* Cs₂RaNb₂O₇ [C2/m]: DFT-r2SCAN zz component of the Nb electric-field-gradient tensor in its principal axis system -11.2 ×10²¹ V/m², asymmetry parameter of the electric field gradient at Nb 0.20, magnitude of the Nb quadrupole coupling constant 86.9 MHz, frequency of the uppermost Nb NQR line 14.4 MHz
* KRaSiO3(OH) [P21]: DFT-r2SCAN zz component of the K electric-field-gradient tensor in its principal axis system -1.78 ×10²¹ V/m², asymmetry parameter of the electric field gradient at K 0.58, magnitude of the K quadrupole coupling constant 2.59 MHz, frequency of the uppermost K NQR line 1.37 MHz, zz component of the Ra electric-field-gradient tensor in its principal axis system -27.0 ×10²¹ V/m², asymmetry parameter of the electric field gradient at Ra 0.28
* YTi₂Rh₃ [P4/mmm]: DFT-r2SCAN zz component of the Y electric-field-gradient tensor in its principal axis system -14.5 ×10²¹ V/m², asymmetry parameter of the electric field gradient at Y 0.00, zz component of the Ti electric-field-gradient tensor in its principal axis system 1.14 ×10²¹ V/m², asymmetry parameter of the electric field gradient at Ti 0.00, magnitude of the Ti quadrupole coupling constant 6.79 MHz, frequency of the uppermost Ti NQR line 1.45 MHz
* Pt₆Ga₂B [Fm-3m]: DFT-r2SCAN zz component of the Ga electric-field-gradient tensor in its principal axis system 0.00 ×10²¹ V/m², zz component of the B electric-field-gradient tensor in its principal axis system 0.00 ×10²¹ V/m²
* KAg3VSe4 [P-43m]: r2SCAN+rVV10 zz component of the K electric-field-gradient tensor in its principal axis system 0.25 ×10²¹ V/m², asymmetry parameter of the electric field gradient at K 0.00, magnitude of the K quadrupole coupling constant 0.358 MHz, frequency of the uppermost K NQR line 0.179 MHz, zz component of the Ag electric-field-gradient tensor in its principal axis system -4.42 ×10²¹ V/m², asymmetry parameter of the electric field gradient at Ag 0.06
* Cs2UTe3O12 [R-3m]: DFT-r2SCAN zz component of the Cs electric-field-gradient tensor in its principal axis system -1.85 ×10²¹ V/m², asymmetry parameter of the electric field gradient at Cs 0.00, magnitude of the Cs quadrupole coupling constant 0.154 MHz, frequency of the uppermost Cs NQR line 0.033 MHz, zz component of the Te electric-field-gradient tensor in its principal axis system -10.6 ×10²¹ V/m², asymmetry parameter of the electric field gradient at Te 0.59
* NaSrP₃O₉ [P-1]: DFT-r2SCAN zz component of the Na electric-field-gradient tensor in its principal axis system 1.05 ×10²¹ V/m², asymmetry parameter of the electric field gradient at Na 0.79, magnitude of the Na quadrupole coupling constant 2.65 MHz, frequency of the uppermost Na NQR line 1.46 MHz, zz component of the Sr electric-field-gradient tensor in its principal axis system 5.83 ×10²¹ V/m², asymmetry parameter of the electric field gradient at Sr 0.32
* Tm3Mg2Al2 [Cmmm]: DFT-r2SCAN zz component of the Mg electric-field-gradient tensor in its principal axis system 0.18 ×10²¹ V/m², asymmetry parameter of the electric field gradient at Mg 0.92, magnitude of the Mg quadrupole coupling constant 0.854 MHz, frequency of the uppermost Mg NQR line 0.229 MHz, zz component of the Al electric-field-gradient tensor in its principal axis system 2.09 ×10²¹ V/m², asymmetry parameter of the electric field gradient at Al 0.20
* Zr₂V₄Sn₃C₃ [C2/c]: DFT-r2SCAN zz component of the Zr electric-field-gradient tensor in its principal axis system 1.25 ×10²¹ V/m², asymmetry parameter of the electric field gradient at Zr 0.74, magnitude of the Zr quadrupole coupling constant 5.31 MHz, frequency of the uppermost Zr NQR line 1.47 MHz
* Ca₂Ag₃Zn₅ [P-4m2]: DFT-r2SCAN zz component of the Ca electric-field-gradient tensor in its principal axis system 1.56 ×10²¹ V/m², asymmetry parameter of the electric field gradient at Ca 0.18, magnitude of the Ca quadrupole coupling constant 1.54 MHz, frequency of the uppermost Ca NQR line 0.329 MHz
* LaRh₆GeSb₃ [P-6m2]: DFT-r2SCAN zz component of the La electric-field-gradient tensor in its principal axis system -4.66 ×10²¹ V/m², asymmetry parameter of the electric field gradient at La 0.00, magnitude of the La quadrupole coupling constant 23.2 MHz, frequency of the uppermost La NQR line 4.97 MHz, zz component of the Ge electric-field-gradient tensor in its principal axis system -0.97 ×10²¹ V/m², asymmetry parameter of the electric field gradient at Ge 0.00
* Sr2CoHfO6 [P4/mmm]: r2SCAN+U zz component of the Sr electric-field-gradient tensor in its principal axis system -0.47 ×10²¹ V/m², asymmetry parameter of the electric field gradient at Sr 0.00, magnitude of the Sr quadrupole coupling constant 3.45 MHz, frequency of the uppermost Sr NQR line 0.575 MHz, zz component of the Co electric-field-gradient tensor in its principal axis system 9.50 ×10²¹ V/m², asymmetry parameter of the electric field gradient at Co 0.00
* KCdSnBr₅ [C2/c]: r2SCAN+rVV10 zz component of the Sn electric-field-gradient tensor in its principal axis system -7.88 ×10²¹ V/m², asymmetry parameter of the electric field gradient at Sn 0.14
* BaAuZn [C2/m]: DFT-r2SCAN zz component of the Ba electric-field-gradient tensor in its principal axis system 3.53 ×10²¹ V/m², asymmetry parameter of the electric field gradient at Ba 0.40, magnitude of the Ba quadrupole coupling constant 20.1 MHz, frequency of the uppermost Ba NQR line 10.3 MHz, zz component of the Zn electric-field-gradient tensor in its principal axis system 3.86 ×10²¹ V/m², asymmetry parameter of the electric field gradient at Zn 0.06
* Ho₂O₂(SO₄) (holmium oxysulfate) [C2/c]: DFT-r2SCAN zz component of the S electric-field-gradient tensor in its principal axis system 1.13 ×10²¹ V/m², asymmetry parameter of the electric field gradient at S 0.22, magnitude of the S quadrupole coupling constant 1.90 MHz, frequency of the uppermost S NQR line 0.956 MHz
* BaIn₃Bi₂ [C2/m]: r2SCAN+rVV10 zz component of the Ba electric-field-gradient tensor in its principal axis system -1.00 ×10²¹ V/m², asymmetry parameter of the electric field gradient at Ba 0.25, magnitude of the Ba quadrupole coupling constant 5.72 MHz, frequency of the uppermost Ba NQR line 2.89 MHz
* 2H-vanadium disulfide [P6₃/mmc]: r2SCAN+rVV10 zz component of the V electric-field-gradient tensor in its principal axis system -5.94 ×10²¹ V/m², asymmetry parameter of the electric field gradient at V 0.00, magnitude of the V quadrupole coupling constant 7.47 MHz, frequency of the uppermost V NQR line 1.60 MHz, zz component of the S electric-field-gradient tensor in its principal axis system -5.15 ×10²¹ V/m², asymmetry parameter of the electric field gradient at S 0.00
* C15 Laves phase BaPd2 [Fd-3m]: DFT-r2SCAN zz component of the Ba electric-field-gradient tensor in its principal axis system 0.00 ×10²¹ V/m²
* CaSi(PO4)2 [P-3]: DFT-r2SCAN zz component of the Ca electric-field-gradient tensor in its principal axis system 1.05 ×10²¹ V/m², asymmetry parameter of the electric field gradient at Ca 0.00, magnitude of the Ca quadrupole coupling constant 1.04 MHz, frequency of the uppermost Ca NQR line 0.222 MHz, zz component of the Si electric-field-gradient tensor in its principal axis system -0.083 ×10²¹ V/m², asymmetry parameter of the electric field gradient at Si 0.00
* Rh₅CuIn₆ [P2/m]: DFT-r2SCAN zz component of the Cu electric-field-gradient tensor in its principal axis system 2.95 ×10²¹ V/m², asymmetry parameter of the electric field gradient at Cu 0.62, magnitude of the Cu quadrupole coupling constant 15.7 MHz, frequency of the uppermost Cu NQR line 8.34 MHz
* TlAg₂CeBr₆ [R3]: r2SCAN+U zz component of the Tl electric-field-gradient tensor in its principal axis system 4.74 ×10²¹ V/m², asymmetry parameter of the electric field gradient at Tl 0.00
* Ru₂CuAl₃ [Cmmm]: DFT-r2SCAN zz component of the Ru electric-field-gradient tensor in its principal axis system 1.07 ×10²¹ V/m², asymmetry parameter of the electric field gradient at Ru 0.57, magnitude of the Ru quadrupole coupling constant 11.9 MHz, frequency of the uppermost Ru NQR line 3.37 MHz, zz component of the Cu electric-field-gradient tensor in its principal axis system 4.79 ×10²¹ V/m², asymmetry parameter of the electric field gradient at Cu 0.03
* Zr₄IrPd [P4/mcc]: DFT-r2SCAN zz component of the Zr electric-field-gradient tensor in its principal axis system 8.67 ×10²¹ V/m², asymmetry parameter of the electric field gradient at Zr 0.77, magnitude of the Zr quadrupole coupling constant 36.9 MHz, frequency of the uppermost Zr NQR line 10.1 MHz, zz component of the Pd electric-field-gradient tensor in its principal axis system -4.91 ×10²¹ V/m², asymmetry parameter of the electric field gradient at Pd 0.00
* BaInSn [P-6m2]: DFT-r2SCAN zz component of the Ba electric-field-gradient tensor in its principal axis system 3.33 ×10²¹ V/m², asymmetry parameter of the electric field gradient at Ba 0.00, magnitude of the Ba quadrupole coupling constant 19.0 MHz, frequency of the uppermost Ba NQR line 9.50 MHz, zz component of the In electric-field-gradient tensor in its principal axis system -2.37 ×10²¹ V/m², asymmetry parameter of the electric field gradient at In 0.00
* Gd₂YMg₃Pd₂Au [Amm2]: DFT-r2SCAN zz component of the Gd electric-field-gradient tensor in its principal axis system 3.35 ×10²¹ V/m², asymmetry parameter of the electric field gradient at Gd 0.79, magnitude of the Gd quadrupole coupling constant 103 MHz, frequency of the uppermost Gd NQR line 56.6 MHz, zz component of the Y electric-field-gradient tensor in its principal axis system 2.31 ×10²¹ V/m², asymmetry parameter of the electric field gradient at Y 0.54
* CsAuP₂S₇ [C2/c]: r2SCAN+rVV10 zz component of the Cs electric-field-gradient tensor in its principal axis system 4.07 ×10²¹ V/m², asymmetry parameter of the electric field gradient at Cs 0.58, magnitude of the Cs quadrupole coupling constant 0.337 MHz, frequency of the uppermost Cs NQR line 0.070 MHz, zz component of the P electric-field-gradient tensor in its principal axis system -4.25 ×10²¹ V/m², asymmetry parameter of the electric field gradient at P 0.41
* Hf₅Rh₆In [Immm]: DFT-r2SCAN zz component of the In electric-field-gradient tensor in its principal axis system -3.41 ×10²¹ V/m², asymmetry parameter of the electric field gradient at In 0.10, magnitude of the In quadrupole coupling constant 63.7 MHz, frequency of the uppermost In NQR line 10.6 MHz
* Rb2LiNbCl6 [C2/m]: r2SCAN+rVV10 zz component of the Li electric-field-gradient tensor in its principal axis system 0.017 ×10²¹ V/m², asymmetry parameter of the electric field gradient at Li 0.89, magnitude of the Li quadrupole coupling constant 0.017 MHz, frequency of the uppermost Li NQR line 0.009 MHz
* Y₈GeTe₄S₃ [R-3m]: r2SCAN+rVV10 zz component of the S electric-field-gradient tensor in its principal axis system 0.75 ×10²¹ V/m², asymmetry parameter of the electric field gradient at S 0.45, magnitude of the S quadrupole coupling constant 1.25 MHz, frequency of the uppermost S NQR line 0.647 MHz
* ScV₆Ge₆ [P6/mmm]: DFT-r2SCAN zz component of the Sc electric-field-gradient tensor in its principal axis system -1.72 ×10²¹ V/m², asymmetry parameter of the electric field gradient at Sc 0.00, magnitude of the Sc quadrupole coupling constant 9.15 MHz, frequency of the uppermost Sc NQR line 1.96 MHz, zz component of the V electric-field-gradient tensor in its principal axis system -6.19 ×10²¹ V/m², asymmetry parameter of the electric field gradient at V 0.75
* Rb₃Sr₂UO₆ [C2/m]: r2SCAN+U zz component of the Sr electric-field-gradient tensor in its principal axis system 8.63 ×10²¹ V/m², asymmetry parameter of the electric field gradient at Sr 0.04, magnitude of the Sr quadrupole coupling constant 63.6 MHz, frequency of the uppermost Sr NQR line 10.6 MHz
* CrAsSe3 [Pnma]: r2SCAN+rVV10 zz component of the Cr electric-field-gradient tensor in its principal axis system -1.02 ×10²¹ V/m², asymmetry parameter of the electric field gradient at Cr 0.98, magnitude of the Cr quadrupole coupling constant 3.70 MHz, frequency of the uppermost Cr NQR line 2.12 MHz, zz component of the As electric-field-gradient tensor in its principal axis system -13.6 ×10²¹ V/m², asymmetry parameter of the electric field gradient at As 0.03